Simulation summary

crystal & space group & functional & result \\
\hline
orthorhombic La₂Rh₇P₄ & Pmn2₁ & r²SCAN & nearest neighbours (Rh–P) 2.24 Å; nearest neighbours (La–P) 3.02 Å \\
orthorhombic MgCo₆Ge₆ & Immm & r²SCAN & nearest neighbours (Co–Ge) 2.38 Å; nearest neighbours (Ge–Ge) 2.47 Å; nearest neighbours (Mg–Ge) 2.57 Å \\
monoclinic Ca₈Pd₂Al & C2/m & r²SCAN & nearest neighbours (Ca–Pd) 3.02 Å; nearest neighbours (Ca–Al) 3.26 Å \\
orthorhombic La₃Pt₂Cu₂Ge₄ & Immm & r²SCAN & nearest neighbours (Cu–Ge) 2.40 Å; nearest neighbours (Pt–Ge) 2.55 Å; nearest neighbours (La–Cu) 3.21 Å; nearest neighbours (La–Ge) 3.24 Å \\
PuSbO5 & C2/c & r2SCAN+U & nearest neighbours (Pu–O) 1.92 Å; nearest neighbours (Sb–O) 1.93 Å \\
trigonal TiSnGeO₆ & P3̄1c & r²SCAN & nearest neighbours (Ge–O) 1.89 Å; nearest neighbours (Ti–O) 1.95 Å; nearest neighbours (Sn–O) 2.09 Å \\
tetragonal FrSr₂Nb₃O₁₀ & P4/mmm & r²SCAN & nearest neighbours (Nb–O) 1.76 Å; nearest neighbours (Sr–O) 2.62 Å; nearest neighbours (Fr–O) 3.25 Å \\
tetragonal Li₂GdDyF₈ & I4̄ & r²SCAN & nearest neighbours (Li–F) 1.89 Å; nearest neighbours (Dy–F) 2.24 Å; nearest neighbours (Gd–F) 2.29 Å \\
rhombohedral Ba₂IrCuGa₆ & R3̄m & r²SCAN & nearest neighbours (Ir–Ga) 2.47 Å; nearest neighbours (Cu–Ga) 2.52 Å; nearest neighbours (Ba–Ga) 3.52 Å \\
tetragonal Rh₃ZnAl₂ & P4/mmm & r²SCAN & nearest neighbours (Rh–Al) 2.54 Å; nearest neighbours (Rh–Zn) 2.60 Å \\
orthorhombic FeNbTe₅ & Cmcm & r2SCAN+rVV10 & nearest neighbours (Fe–Te) 2.63 Å; nearest neighbours (Nb–Te) 2.82 Å \\
triclinic RbAg₂MnCl₈ & P1̄ & r2SCAN+U+rVV10 & nearest neighbours (Mn–Cl) 2.31 Å; nearest neighbours (Ag–Cl) 2.43 Å; nearest neighbours (Rb–Cl) 3.34 Å \\
Zr4ZnInC2 & P-6m2 & r²SCAN & nearest neighbours (Zr–C) 2.29 Å; nearest neighbours (Zr–Zn) 3.01 Å; nearest neighbours (Zr–In) 3.18 Å \\
tetragonal La₂Pt₄Ge₃Bi & P4̄m2 & r²SCAN & nearest neighbours (Pt–Ge) 2.44 Å; nearest neighbours (Pt–Bi) 2.73 Å; nearest neighbours (La–Pt) 3.32 Å \\
cubic PdAgAuIn & F4̄3m & r²SCAN & nearest neighbours (Ag–Au) 2.83 Å; nearest neighbours (Pd–Ag) 2.83 Å; nearest neighbours (Pd–In) 2.83 Å \\
rhombohedral RbIn₂NpCl₆ & R3 & r2SCAN+rVV10 & nearest neighbours (Np–Cl) 2.72 Å; nearest neighbours (In–Cl) 2.94 Å; nearest neighbours (Rb–Cl) 3.16 Å \\
orthorhombic Ca₃LaSn₂ & Pmc2₁ & r²SCAN & nearest neighbours (Ca–Sn) 3.18 Å; nearest neighbours (La–Sn) 3.36 Å \\
monoclinic Y₂Zr₄Ga₃N₃ & C2/c & r²SCAN & nearest neighbours (Zr–N) 2.24 Å; nearest neighbours (Y–N) 2.44 Å; nearest neighbours (Zr–Ga) 2.89 Å \\
fluckite (CaMn(HAsO₄)₂·2H₂O) & - & r2SCAN+U+rVV10 & nearest neighbours (H–O) 0.97 Å; nearest neighbours (As–O) 1.67 Å; nearest neighbours (Mn–O) 2.16 Å; nearest neighbours (Ca–O) 2.32 Å \\
triclinic C₂₄H₃₈Si₂ & P1̄ & r2SCAN+rVV10 & nearest neighbours (C–H) 1.08 Å; nearest neighbours (C–C) 1.36 Å; nearest neighbours (Si–C) 1.87 Å \\
cubic Hf₂FeRh & Fm3̄m & r²SCAN & nearest neighbours (Hf–Fe) 2.78 Å; nearest neighbours (Hf–Rh) 2.78 Å \\
La2Pd2Te & P4/mbm & r2SCAN+rVV10 & nearest neighbours (Pd–Pd) 2.73 Å; nearest neighbours (La–Pd) 2.97 Å; nearest neighbours (Pd–Te) 3.14 Å \\
monoclinic Sr₂ScNpS₆ & P2₁/c & r²SCAN & nearest neighbours (Sc–S) 2.56 Å; nearest neighbours (Np–S) 2.59 Å; nearest neighbours (Sr–S) 2.99 Å \\
monoclinic Tl₂EuCl₈ & P2/c & r2SCAN+rVV10 & nearest neighbours (Tl–Cl) 2.49 Å; nearest neighbours (Eu–Cl) 2.82 Å \\